Simulation summary

Compound & Symmetry & Case & Method & Density of states N(E) averaged over approximately EF ± 0.2 eV [states/eV per atom] & E(ε) − E(0) [meV/atom] & Average in-plane stress (tensile positive) [GPa] \\
\hline
Ru7Co & Fm-3m, No. 225 & (001) plane strained biaxially by +1.6%, remaining dimensions unchanged & DFT-LDA & 1.081 & 15.30 & 11.83 \\